| Crystal | Symmetry | System | Functional | Result |
|---|---|---|---|---|
| GaAl2C | No. 194 | - | r2SCAN meta-GGA | room-temperature resistivity 19 μΩ-cm |
| CaF2 | No. 136 | T/K = 300 | r2SCAN meta-GGA | median mean free path of heat carriers 7.5 nm; median heat-carrier speed 3.3 km s⁻¹; median phonon lifetime (heat-carrying modes) 2.2 ps |
| CaAg2F8 | No. 97 | T/K = 300 | r2SCAN meta-GGA | phonon frequency below which 50% of the heat is carried for a grain size of 100 nm 46 cm⁻¹; phonon frequency below which 90% of the heat is carried for a grain size of 100 nm 171 cm⁻¹ |
| LaBiO3 | No. 148 | - | r2SCAN meta-GGA | conduction-band Fröhlich electron–phonon coupling constant 2.28; electron polaron binding energy Ep 138 meV; electron polaron effective mass 1.2 m₀; Frohlich coupling strength for holes 4.28; stabilisation energy of the hole polaron 265 meV; effective longitudinal optical phonon frequency 58 meV |
| Bi2O3 | No. 114 | - | r2SCAN meta-GGA | √⟨u_c²⟩ of Bi at 298 K 0.094 angstrom; 298 K rms displacement ⟨u_⊥c²⟩^(1/2) of bismuth atoms 0.096 angstrom; √⟨u_c²⟩ of O at 298 K 0.116 angstrom; 298 K rms displacement ⟨u_⊥c²⟩^(1/2) of oxygen atoms 0.126 angstrom |
| CuNiF6 | No. 148 | T/K = 600 | r2SCAN+U | a-axis phonon thermal conductivity κph 4.9 W m⁻¹ K⁻¹; κph ∥ b 4.9 W m⁻¹ K⁻¹; lattice thermal conductivity along the c axis 7.1 W m⁻¹ K⁻¹ |
| double perovskite Ca2FeTaO6 | - | - | r2SCAN+U | cell volume per atom 12 Å³ per atom |
| KScTeSe | R3m | at 300 K | r2SCAN+rVV10 | a-axis phonon thermal conductivity κph 4.2 W m⁻¹ K⁻¹; κph ∥ b 4.2 W m⁻¹ K⁻¹; lattice thermal conductivity along the c axis 2.5 W m⁻¹ K⁻¹ |